Formula & Space group & System & Theory & Remark & Result & measured \\
\hline
orthorhombic BaSi$_2$ & - & - & DD-r²SCANH & - & theoretical widest gap near the Fermi level 1.391 eV; theoretical gap between filled and empty levels 1.391 eV & band gap = 1.3 eV (orthorhombic BaSi2 type, 300 K, indirect) \\
NiAs-type SnCu & - & Al-on-Sn substitution ($\mathrm{Al_{Sn}}$), substitution level 1/16 & r²SCAN & - & density of states within about 0.4 eV of the Fermi level 0.276 states/eV per atom & - \\
InSbSe$_2$ & R-3m & - & PET-OMAD-S (machine-learned potential) & - & volume 26.2 Å³ per atom & - \\
V$_2$Nb$_2$C$_3$Si & P3m1 & Ta-on-vanadium substitution ($\mathrm{Ta_{V}}$) (site 3 of 4), 8.33% Ta substitution & r²SCAN & - & lattice constant a 3.079 Å; lattice constant c 22.37 Å; mean distance from the doped site to its 6 nearest neighbours 2.180 Å; change in volume per atom 0.980 % & - \\
ordered BaS$_{0.2}$Se$_{0.8}$ (100) & Immm & 9.2 Å thick film & LDA & - & electron affinity 2.36 eV & - \\
VRh2Ga & I4/mmm & neutral V vacancy, 32-atom cell, from the pure elements & vdW-DF2 & doubtful: it includes the strain energy of another functional's geometry & defect formation energy 0.23 eV & - \\
ZrCoGa$_2$ & Cmcm & - & MACE-MPA-0 (machine-learned potential) & - & shear modulus (Hill average) 65.54 GPa; Young's modulus (Hill average) 169.0 GPa; Poisson's ratio (Hill average) 0.290; longitudinal speed of sound in a polycrystal 5.318 km/s; transverse speed of sound in a polycrystal 2.894 km/s; elastic Debye temperature 386.6 K & - \\
Hf$_2$N (010) & Pnnm & 13.6 Å thick film & HSE06 & - & theoretical band gap 0.00 eV & - \\
K$_2$ScTlI$_6$ & R3 & Ba-on-K substitution ($\mathrm{Ba_{K}}$) (site 1 of 2), substitution level 1/8 & PBEsol & - & net spin moment of the cell 1 μB; largest spin moment on one atom 0.208 μB & - \\
LaCoNiP$_2$ & I-4m2 & - & HSE06 & doubtful: it includes the strain energy of another functional's geometry & energy of formation -1.04 eV per atom & - \\
TiMoNi$_4$Si$_9$ & Cm & Cu-on-Ni substitution ($\mathrm{Cu_{Ni}}$) (site 4 of 4), substitution level 1/12 & MACE-MPA-0 (machine-learned potential) & - & substitution energy 1.84 eV & - \\
Sn$_3$Ge$_3$Se$_2$S$_2$Te$_2$ & Cm & - & SG4 & doubtful: it includes the strain energy of another functional's geometry & energy of formation -0.28 eV per atom & - \\
ordered Mg$_{0.25}$Hg$_{0.25}$Zn$_{0.5}$Se & Cm & - & r²SCAN & - & volume 25.2 Å³ per atom & - \\
Ba$_3$Mg$_4$La & P4/mmm & Zr-on-La substitution ($\mathrm{Zr_{La}}$), substitution level 1/4 & PBEsol & - & substitution energy 0.85 eV & - \\
Ti2SnN & P63/mmc & - & PBEsol & - & density of states within about 0.4 eV of the Fermi level 0.646 states/eV per atom & - \\
ordered ZnSnP$_{0.5}$As$_{1.5}$ & C2 & - & HSE06 & - & theoretical widest gap near the Fermi level 0.945 eV; theoretical gap between filled and empty levels 0.945 eV & - \\
melilite-type Ba$_2$MgSi$_2$O$_7$ & - & - & HSE06 & - & theoretical widest gap near the Fermi level 6.264 eV; theoretical gap between filled and empty levels 6.264 eV & Ba2MgSi2O7 (phase not stated): band gap = 7.44 eV (approximate, host of Eu-doped phosphor, photoluminescence excitation) \\
Zn$_2$CuAg & Imma & - & HSE06 & - & density of states within about 0.4 eV of the Fermi level 0.223 states/eV per atom & - \\
MgPt2In & P4/mmm & - & HSE12s & - & density of states within about 0.4 eV of the Fermi level 0.237 states/eV per atom & - \\
RuRhPtAl$_3$ (010) & Amm2 & 8.3 Å thick film & r²SCAN & - & mean distance to the nearest neighbour 2.554 Å; distance between the film's outermost nuclei 6.364 Å; shortest distance between two atoms 2.515 Å & - \\
Sr$_2$AgGa (010) & Amm2 & 9.1 Å thick film & PBEsol & doubtful & density of states within about 0.2 eV of the Fermi level 0.855 states/eV per atom & - \\
GaAl2N3 & I-4m2 & (100) surface, 7.8 Å film & r²SCAN+D3(BJ) & - & surface energy 2.62 J/m² & - \\
Mg4AgIn5 & P4/mmm & neutral Mg-on-In antisite (site 1 of 3), 40-atom cell & r²SCAN & - & mean outward shift of the defect site's first shell of neighbours 0.005 Å; largest shift of a host atom 0.019 Å & - \\
CaMgPd (100) & Pnma & 14.5 Å thick film & HSE06 & doubtful: it includes the strain energy of another functional's geometry & surface energy 0.98 J/m² & - \\
Hf2SnSe6 & - & neutral Se vacancy in a sheet, 36-atom cell & HSEsol & - & ionization potential 6.31 eV & - \\
ordered In$_{0.2}$Ga$_{0.8}$As$_{0.6}$Sb$_{0.4}$ & R3m & - & PBEsol & - & volume 26.1 Å³ per atom & - \\
beta-TaNO (100) & P2$_1$/c & 4.9 Å thick film & PBEsol & - & ionization potential 6.64 eV & - \\
VSnS4 & P2/c & sheet, 1 layer & HSE06+D3(BJ) & doubtful & ionization potential 6.91 eV & - \\
MnAl$_{12}$ & Im-3 & - & BLYP & - & density of states within about 0.4 eV of the Fermi level 0.336 states/eV per atom & - \\
HfTiInAl & P4mm & neutral Ti-on-Hf antisite, 32-atom cell & OFR2 & - & density of states within about 0.4 eV of the Fermi level 0.751 states/eV per atom & - \\
MoFe$_4$ (001) & I4/mmm & 14.5 Å thick film & r²SCAN & - & density of states within about 0.2 eV of the Fermi level 0.782 states/eV per atom; spin polarisation near the Fermi level -22.12 %; largest spin moment on one atom 3.222 μB & - \\
Fe6PdNi5 & Cmmm & (010) surface, 5.3 Å film & PBEsol & - & surface energy 2.79 J/m² & - \\